Simulation summary

formula	system	theory	remark	result
interstitial H in amorphous In-Ga-Zn-O with an In:Ga:Zn atomic ratio of 3:2:1	avg. over sites	DFT-r2SCAN	a learned potential made the glass; not checked against measurements; the RPA puts such levels lower in energy	transition level below conduction band (+1/-1, counting only the hydride at -1) -1.17 eV
CH2CH* dissociation into CH2* + CH* on the nitrogen-terminated (10-11) surface of ε-TaN	-	harmonic transition-state theory on RPBE//rev-vdW-DF2	-	log10 of the forward rate constant in s⁻¹ (200 °C) 4.2; log10 of the forward rate constant in s⁻¹ (300 °C) 5.9; log10 of the forward rate constant in s⁻¹ (400 °C) 7.0; log10 of the backward rate constant in s⁻¹ (300 °C, per site at unit coverages) -1.8